DFT results

When a fluorine–strontium defect pair (FO–SrZr) in monoclinic ZrO2 (P21/c) (charge 0, spin 1/2, on the O site with 3 Zr at a mean 2.09 Å, about C1 symmetry, nucleus: Zr with 7 O at 1.99 to 2.37 Å, 2.12 Å from the atom with the most spin) is calculated with DD-PBE0 on HSE06 geometries (remark: this charge is never the stable one; the isotropic part lacks core polarization), the ⁹¹Zr anisotropic hyperfine coupling constant b (A∥ = a + 2b) is -1.13 MHz.
We ran DD-PBE0 on HSE06 geometries on Sc on Hf's site next to Sr on Hf's site in HfZrO4 (Pc) (polar orthorhombic phase, Hf and Zr in alternate (001) planes, charge 0, spin 1/2, about C1 symmetry, nucleus: Zr with 7 O at 2.01 to 2.29 Å, 4.04 Å from the atom with the most spin) (remark: a lower, rearranged state exists; the isotropic part lacks core polarization) and found that its ⁹¹Zr anisotropic hyperfine coupling constant b (A∥ = a + 2b) is -5.41 MHz.